crystal; space group; case; functional; result
intermetallic Sc2AuIn; P4/mmm, no. 123; P = 2 GPa; HISS; lowest optical phonon at the zone centre (negative if imaginary) 74.33 cm⁻¹
Cu2HfAs2; P-3m1; -; SG4; lowest optical phonon at the zone centre (negative if imaginary) 90.39 cm⁻¹
Pb2Sn2SSe3; Pmm2; -; r²SCAN; lowest optical phonon at the zone centre (negative if imaginary) -110.1 cm⁻¹
intermetallic NiAu8; I4/mmm, no. 139; -; GGA-PBEsol; lowest optical phonon at the zone centre (negative if imaginary) 62.56 cm⁻¹
sodium rhodium sulfide (NaRhS2); R-3m, no. 166; -; GGA-PBEsol; lowest optical phonon at the zone centre (negative if imaginary) -88.21 cm⁻¹
V2MoCr; F-43m; +3% biaxial strain in the (001) plane, other dimensions held; GGA-PBEsol; lowest optical phonon at the zone centre (negative if imaginary) 221.2 cm⁻¹
Ti4InSiN2; P-6m2, no. 187; -; GGA-PBEsol; "lowest optical phonon at the zone centre (negative if imaginary) 82.17 cm⁻¹; resistivity from phonons at 300 K (in the basal plane) 25.72 μΩ cm; resistivity from phonons at 300 K (along c) 60.09 μΩ cm; electron-phonon coupling constant λ 0.431; electrons' mean free path at 300 K 5.118 nm"
titanium ruthenium telluride (TiRuTe); F-43m, no. 216; -; GGA-PBEsol; "lowest optical phonon at the zone centre (negative if imaginary) 208.6 cm⁻¹; mean electronic relative permittivity 19.05; mean lattice thermal conductivity at 300 K 20.88 W/(m K); mean lattice thermal conductivity at 300 K with a single isotope of each element 22.26 W/(m K); long-wavelength refractive index (mean over directions) 4.365; birefringence (extraordinary less ordinary index) 0.000"
ZrInSn; Cmcm; -; SevenNet-0 (machine-learned potential); lowest optical phonon at the zone centre (negative if imaginary) 11.01 cm⁻¹
HfIn3N4; Pm-3m; -; HSE; lowest optical phonon at the zone centre (negative if imaginary) 105.4 cm⁻¹
ordered Ir3Si0.5Ge0.5; I-42m, no. 121; +2.25% uniaxial strain parallel to [001]; PET-MAD-S 1.6 (machine-learned potential); lowest optical phonon at the zone centre (negative if imaginary) 44.21 cm⁻¹
intermetallic ZrCuGa2; P4/mmm, no. 123; P = 1.5 GPa; PET-MAD-S 1.6 (machine-learned potential); lowest optical phonon at the zone centre (negative if imaginary) 81.43 cm⁻¹
intermetallic MoPd5; P-62m, no. 189; -; EAM (force field); lowest optical phonon at the zone centre (negative if imaginary) 71.56 cm⁻¹
intermetallic PtPd5; Cmmm, no. 65; -; SevenNet-l3i5 (machine-learned potential); lowest optical phonon at the zone centre (negative if imaginary) 109.0 cm⁻¹
ordered BiTeSe0.5S0.5; P-1, no. 2; -; rev-vdW-DF2; lowest optical phonon at the zone centre (negative if imaginary) 37.45 cm⁻¹
intermetallic Hf3Cu2; I4/mmm, no. 139; P = 4 GPa; HSE; lowest optical phonon at the zone centre (negative if imaginary) 87.41 cm⁻¹